Simulation summary

[r2SCAN+rVV10] rubidium silver vanadium telluride (Rb₂AgVTe₄) (#70), neutral Ag vacancy defect (Va(Ag)), Ag-rich conditions: formation energy = 0.69 eV
[DFT (r2SCAN)] intermetallic Pt₃AgSn₆ (111) surface (#139): surface energy = 0.53 J/m2
[hybrid DFT (HSE06)] Lu₂Se₃ (lutetium(III) selenide) (#70): computed band gap = 2.07 eV
[DFT (r2SCAN)] Ac₃BC₂N (011) surface (#10): surface energy = 0.85 J/m2